BiLa2O4Te2Y (#38), uniaxially strained by -1% along [010] by MACE-MPA-0 (machine-learned potential) => energy relative to the unstrained cell 0.827 meV/atom, uniaxial stress, positive in tension -1.243 GPa